Calculated properties

When the (111) face of Al6Ru in Cmcm, orthorhombic (slab: large) is calculated with BEEF-vdW, on RPBE's structures, the BEEF-vdW chlorine adsorption energy E_ads is -1.83 eV, the OH adsorption energy (BEEF-vdW) is -1.78 eV and the ΔE_Cl* − ΔE_OH* (BEEF-vdW) is -0.05 eV.
When the (110) face of BeZn2 in P4/mmm, tetragonal (slab: large) is calculated with BEEF-vdW, on RPBE's structures (remark: relaxed again to a volume 9% larger than its try's), the BEEF-vdW chlorine adsorption energy E_ads is -1.84 eV, the OH adsorption energy (BEEF-vdW) is -1.55 eV and the ΔE_Cl* − ΔE_OH* (BEEF-vdW) is -0.28 eV.